Calculated properties

Task: estimate the r2SCAN result for the point defect Be_B in cubic BAs (No. 216) (in the q = -1 charge state).
Answer: Be-As bond length (4 nearest As atoms) 2.13 Å and radial force constant kr between Be and each of its 4 nearest As neighbours 8.1 eV/Å²